First-principles data

- AlI3 (aluminum iodide), 2D sheet, +1% biaxial strain in its plane: PBEsol electron affinity χ 3.8 eV
- LiNbO3-type ZnGeO3: PBE mh* (harmonic average over directions) 2.564 m_e
- Pt-Pd-Ni compound Pt3Pd2Ni2 (R3m): MACE-MPA-0 (machine-learned potential) arithmetic mean of the Voigt and Reuss shear moduli 64.32 GPa, VRH Young's modulus 174.8 GPa, C11 317.6 GPa, C12 159.1 GPa, C13 144.9 GPa, C33 317.7 GPa
- VTaC2 (I41/amd): PET-OMat-S (machine-learned potential) (remark: without LO-TO splitting) ω_max(Γ) 654 1/cm
- ordered Ge2.5Si0.5N4 (I-4), -0.5% biaxial strain in the (001) plane: PET-OMat-S (machine-learned potential) average volume per atom 11 A^3/atom
- CdSnSSe (Pm), -3% biaxial strain in the (001) plane: rev-vdW-DF2 average volume per atom 23 A^3/atom
- PbSnCl4, sheet, on the lattice of PbSnBr4: SCAN electron affinity χ 4.5 eV
- Lu-Sc-Cd compound Lu2ScCd9 (P-3m1): PET-MAD-S 1.6 (machine-learned potential) incompressibility 61 GPa